DFT results

α-quartz SiO2 [P3221], C on O's site next to a vacancy of O, net spin 2 μB at charge 0 and 1 μB at charge -1 | DD-r2SCAN (remark: the spin is unsure; such values missed their lab check) | reorganisation energy λ for q = 0, starting at the q = -1 equilibrium geometry 1.24 eV | Huang–Rhys factor S for relaxation in charge state 0 from the geometry of charge state -1 19 | effective vibrational energy ħΩ of the charge 0 state along the 0/-1 configuration coordinate 55 meV | reorganisation energy λ for q = -1, starting at the q = 0 equilibrium geometry 1.25 eV | Huang–Rhys factor S for relaxation in charge state -1 from the geometry of charge state 0 18 | effective vibrational energy ħΩ of the charge -1 state along the 0/-1 configuration coordinate 59 meV
chlorinated (-111)-oriented slab of monoclinic HfO2 with 9.2 × 10¹⁴ chlorine atoms per cm², reaction Hf* + 4 Cl* + 2 H2O(g) → Hf vacancy + HfCl2(OH)2(g) + 2 HCl(g) at a top Hf atom (originally bonded to 4 O and 3 Cl), 1.31 nm² cell | RPBE//r2SCAN+rVV10 (remark: r2SCAN+rVV10 missed its lab check on which materials etch; includes the strain of a crowded layer; may include a rearrangement of the surface) | overall ΔE per removed atom -1.87 eV